DFT results

PBEsol predicts that the (10-11) face of rhombohedral iron germanide (Fe3Ge2) (R-3m, rhombohedral) (16.7 Å film) has a net magnetic moment μ of 1.00 μ_B/atom.
PET-MAD-S 1.6 (machine-learned potential) predicts that a P-on-B substitution (P_B) in tetragonal magnesium rhodium platinum boride (MgRh2PtB) (P4/mmm, tetragonal) (1 in 8) has a ΔE_sub of 0.89 eV.
r²SCAN gives monoclinic MoTi2SeTe5 (Cm, monoclinic) a N(E) within ~0.4 eV of EF of 0.711 states/eV per atom.
HISS predicts that a neutral C interstitial defect (C_i) in tetragonal Mg-W-Rh compound MgWRh6 (P4/mmm, tetragonal) (32-atom cell) has a N(E) within ~0.4 eV of EF of 0.412 states/eV per atom.